When Y2CSe [R-3m, rhombohedral] is calculated with r2SCAN, the mean on site force constant (Y) is 147 N/m, the mean on site force constant (C) is 106 N/m and the mean on site force constant (Se) is 114 N/m. We ran r2SCAN on YFe4Ge2 [P4_2/mnm, tetragonal] and found that its mean on site force constant (Y) is 119 N/m, its mean on site force constant (Fe) is 126 N/m and its mean on site force constant (Ge) is 171 N/m. We ran r2SCAN+rVV10 on BaMg2BiSb [P3m1] and found that its mean on site force constant (Ba) is 58 N/m, its mean on site force constant (Mg) is 63 N/m, its mean on site force constant (Bi) is 86 N/m and its mean on site force constant (Sb) is 86 N/m. We ran r2SCAN on AlVMoO7 [Pnma] and found that its mean on site force constant (Al) is 292 N/m, its mean on site force constant (V) is 684 N/m, its mean on site force constant (Mo) is 1035 N/m and its mean on site force constant (O) is 294 N/m. We ran r2SCAN on titanite (CaTiSiO5) [C2/c, monoclinic] and found that its mean on site force constant (Ca) is 122 N/m, its mean on site force constant (Ti) is 352 N/m, its mean on site force constant (Si) is 697 N/m and its mean on site force constant (O) is 273 N/m. When C2H6AlBr3Te [Pbcm, orthorhombic] is calculated with r2SCAN+rVV10, the mean on site force constant (Al) is 203 N/m, the mean on site force constant (C) is 715 N/m, the mean on site force constant (H) is 224 N/m, the mean on site force constant (Te) is 233 N/m and the mean on site force constant (Br) is 75 N/m. We ran r2SCAN on CsUO3Cl [P2_1/m, monoclinic] and found that its mean on site force constant (Cs) is 31 N/m, its mean on site force constant (U) is 683 N/m, its mean on site force constant (O) is 204 N/m and its mean on site force constant (Cl) is 43 N/m. We ran r2SCAN on Co3Al3Si [R-3m, rhombohedral] and found that its mean on site force constant (Co) is 180 N/m, its mean on site force constant (Al) is 165 N/m and its mean on site force constant (Si) is 132 N/m. When GdNbO4 [P2/c, monoclinic] is calculated with r2SCAN, the mean on site force constant (Gd) is 211 N/m, the mean on site force constant (Nb) is 551 N/m and the mean on site force constant (O) is 213 N/m. We ran r2SCAN+U on Fe4O5 [Cmcm, orthorhombic] and found that its mean on site force constant (Fe) is 182 N/m and its mean on site force constant (O) is 169 N/m. We ran r2SCAN on Na4Ga3Si3O12Cl [P-43n] and found that its mean on site force constant (Na) is 54 N/m, its mean on site force constant (Ga) is 412 N/m, its mean on site force constant (Si) is 748 N/m, its mean on site force constant (O) is 326 N/m and its mean on site force constant (Cl) is 42 N/m. When C15b HfNi5 is calculated with r2SCAN, the mean on site force constant (Hf) is 153 N/m and the mean on site force constant (Ni) is 167 N/m. We ran r2SCAN+rVV10 on CdAlSbSe [R3m, rhombohedral] and found that its mean on site force constant (Cd) is 81 N/m, its mean on site force constant (Al) is 148 N/m, its mean on site force constant (Sb) is 149 N/m and its mean on site force constant (Se) is 117 N/m. When BaSi2-type BaGe2 is calculated with r2SCAN, the mean on site force constant (Ba) is 51 N/m and the mean on site force constant (Ge) is 107 N/m. When PbFCl-type LaSF is calculated with r2SCAN, the mean on site force constant (La) is 142 N/m, the mean on site force constant (S) is 101 N/m and the mean on site force constant (F) is 71 N/m. When TiRuIrGa [F-43m, cubic] is calculated with r2SCAN, the mean on site force constant (Ti) is 203 N/m, the mean on site force constant (Ru) is 230 N/m, the mean on site force constant (Ir) is 239 N/m and the mean on site force constant (Ga) is 162 N/m. When NiAl2GeO6 [R3] is calculated with r2SCAN+U, the mean on site force constant (Ni) is 240 N/m, the mean on site force constant (Al) is 308 N/m, the mean on site force constant (Ge) is 457 N/m and the mean on site force constant (O) is 280 N/m. We ran r2SCAN+U on MnSc2VO6 [P1, triclinic] and found that its mean on site force constant (Mn) is 154 N/m, its mean on site force constant (Sc) is 242 N/m, its mean on site force constant (V) is 359 N/m and its mean on site force constant (O) is 190 N/m. We ran r2SCAN on Ca2LaTaO6 [Pc, monoclinic] and found that its mean on site force constant (Ca) is 140 N/m, its mean on site force constant (La) is 193 N/m, its mean on site force constant (Ta) is 478 N/m and its mean on site force constant (O) is 177 N/m. We ran r2SCAN on BaFeN2 [Cmce, orthorhombic] and found that its mean on site force constant (Ba) is 80 N/m, its mean on site force constant (Fe) is 372 N/m and its mean on site force constant (N) is 188 N/m. When LiNdSn [P6_3mc, hexagonal] is calculated with r2SCAN, the mean on site force constant (Li) is 46 N/m, the mean on site force constant (Nd) is 80 N/m and the mean on site force constant (Sn) is 82 N/m. We ran r2SCAN on skutterudite CoAs3 and found that its mean on site force constant (Co) is 267 N/m and its mean on site force constant (As) is 191 N/m. We ran r2SCAN+rVV10 on CsAgO [I4/mmm, tetragonal] and found that its mean on site force constant (Cs) is 38 N/m, its mean on site force constant (Ag) is 163 N/m and its mean on site force constant (O) is 143 N/m. We ran r2SCAN+U on Ni2ScTaO6 [R3] and found that its mean on site force constant (Ni) is 185 N/m, its mean on site force constant (Sc) is 246 N/m, its mean on site force constant (Ta) is 479 N/m and its mean on site force constant (O) is 214 N/m. When FeAsP [P2_1/c, monoclinic] is calculated with r2SCAN, the mean on site force constant (Fe) is 294 N/m, the mean on site force constant (As) is 223 N/m and the mean on site force constant (P) is 224 N/m. We ran r2SCAN on Co2FeAl [P4/mmm, tetragonal] and found that its mean on site force constant (Co) is 189 N/m, its mean on site force constant (Fe) is 207 N/m and its mean on site force constant (Al) is 168 N/m. When AgInZrS4 [Imma] is calculated with r2SCAN, the mean on site force constant (Ag) is 52 N/m, the mean on site force constant (In) is 111 N/m, the mean on site force constant (Zr) is 136 N/m and the mean on site force constant (S) is 118 N/m. When AgPd2(PO4)2 [Fddd] is calculated with r2SCAN, the mean on site force constant (Ag) is 104 N/m, the mean on site force constant (Pd) is 340 N/m, the mean on site force constant (P) is 857 N/m and the mean on site force constant (O) is 325 N/m. We ran r2SCAN on half-Heusler HfCoBi [F-43m] and found that its mean on site force constant (Hf) is 178 N/m, its mean on site force constant (Co) is 163 N/m and its mean on site force constant (Bi) is 194 N/m. When PtSnSe [P2_13, cubic] is calculated with r2SCAN, the mean on site force constant (Pt) is 208 N/m, the mean on site force constant (Sn) is 171 N/m and the mean on site force constant (Se) is 145 N/m. We ran r2SCAN+rVV10 on BaSe2 [C2/c, monoclinic] and found that its mean on site force constant (Ba) is 69 N/m and its mean on site force constant (Se) is 83 N/m. We ran r2SCAN+U on LaMnSbO6 [P312, trigonal] and found that its mean on site force constant (La) is 143 N/m, its mean on site force constant (Mn) is 476 N/m, its mean on site force constant (Sb) is 597 N/m and its mean on site force constant (O) is 220 N/m.